Computed values

Task: estimate the r2SCAN+rVV10 result for monoclinic (P21/c) Hf0.5Zr0.5O2 with Ba on 6.25% of the cation sites and W on 6.25% of the cation sites (stress-free, one quasi-random Hf14Zr14Ba2W2O64 cell).
Answer: mean strain-clamped static permittivity, electronic plus ionic 23.6, smallest principal component of the clamped static dielectric tensor 18.5, intermediate principal static dielectric constant at constant strain 23.3 and highest principal component of the static clamped-strain permittivity 29.2

Task: estimate the PBEsol result for monoclinic (P21/c) HfO₂ with Al on 3.12% and Sc on 3.12% of cation sites and compensating vacancies on 1.56% of O sites (zero stress, one Hf₃₀AlScO₆₃ special quasirandom structure (SQS)).
Answer: mean strain-clamped static permittivity, electronic plus ionic 18.5, smallest principal component of the clamped static dielectric tensor 15.6, intermediate principal static dielectric constant at constant strain 19.3 and highest principal component of the static clamped-strain permittivity 20.4